gadolinium scandium tantalum oxide (Gd₃ScTa₁₂O₃₆) in Cm | r2SCAN meta-GGA | shear modulus G 86 GPa | Young modulus 213 GPa
Pr7AlNb8O32 in C2 | r2SCAN meta-GGA | ΔEf -3.30 eV/atom
Bi2PdO4 in P4/ncc | r2SCAN meta-GGA | minimum site-exchange energy of two unlike atoms 2.14 eV
ε-Ti₂N in P4₂/mnm, neutral N vacancy (V_N), nitrogen-rich environment | r2SCAN meta-GGA | defect formation enthalpy ΔHf 4.60 eV
strontium yttrium oxide (SrY₂O₄) in Pnma | PBEsol, at the ground state's structure | predicted Ce³⁺ 5d level position below the host CBM 0.34 eV
Ag₂HgSiSe₃S in Cm, (110) facet | r²SCAN+rVV10 | surface energy σ 0.41 J/m²
MgGeP₂ in I4̄2d | the study of doping limits (r²SCAN, against HSE06's band edges) | n-type doping limit (E_CBM − EF) 0.179 eV | p-type doping limit above the VBM 0.38 eV
RuNbO4 in C2/m, no spin | r2SCAN meta-GGA | volume per atom 11.1 Å^3/atom
Cu₂MgGeSe₄ in Pmn2₁ | an optimally tuned hybrid (PBE-based) | optimally tuned short-range exact-exchange fraction 25.4 % | spread of the WF selected for tuning 4.12 Å²
zirconium tin oxide (Zr₃SnO₈) in Cmmm | r2SCAN meta-GGA | crystallographic density Dx 5.67 g/cm3 | formation energy ΔEcp relative to the most competing phases 66 meV/atom | cohesive energy (E_coh) 6.77 eV/atom
SrB4Se7 in Pmn21, (110) surface | r2SCAN meta-GGA | surface energy σ 0.40 J/m²
thoreaulite (SnTa₂O₆) | HSE06 hybrid DFT | calculated energy band gap 3.12 eV
Y₂PS in R3̄m | r²SCAN+rVV10 | crystallographic density Dx 4.57 g/cm3 | formation energy ΔEcp relative to the most competing phases -4 meV/atom | cohesive energy (E_coh) 6.00 eV/atom | density of states at the Fermi level 0.31 per eV per atom
WC-type VN, interstitial B atom (Bᵢ) | r2SCAN meta-GGA | binding energy of a single interstitial B atom -2.70 eV | ΔV_rel(B_i) 5.9 Å3 | Δμ_tot of the cell upon incorporation of a single B atom 0.00 μB
yttrium iridium boride (Y₂Ir₆B) in Fm3̄m | r2SCAN meta-GGA | bulk modulus 239 GPa
calcium iridium oxide (CaIrO₃) in Pnma | r2SCAN meta-GGA | ΔEf -1.87 eV/atom
lead zirconium titanium oxide (Pb₈ZrTi₇O₃₂) in Fmm2 | HSE06 hybrid DFT | bandgap calculated with spin–orbit coupling (SOC) 2.65 eV | crystallographic density Dx 7.40 g/cm3 | formation energy ΔEcp relative to the most competing phases 90 meV/atom
mercury manganese aluminum selenide (HgMnAl₄Se₈) in P4̄ | r2SCAN meta-GGA | magnetization M 0.00 Bohr magnetons per atom
potassium strontium bismuth fluoride (KSr₂BiF₈) in I4/mmm | HSE06 hybrid DFT | calculated energy band gap 7.06 eV
Ag3GeO4 in P-43n, (110) surface | r2SCAN meta-GGA | vacuum work function 5.64 eV
LiNbO3-type ZnSnO₃ in R3c | DD-RSH-CAM with spin-orbit coupling | calculated DD-RSH-CAM minimum direct gap minus fundamental gap 0.03 eV
YCoSn intermetallic in Pnma, neutral Y vacancy (V_Y), yttrium-rich environment | r2SCAN meta-GGA | defect formation enthalpy ΔHf 3.36 eV
Pr₄RuHg intermetallic in F4̄3m | r²SCAN+rVV10 | shear modulus G 23 GPa | Young modulus 61 GPa
Mn₂VSbO₆ in P2₁/c, neutral Mn vacancy (Vac_Mn), manganese-rich environment | r²SCAN+U | defect formation enthalpy ΔHf 3.33 eV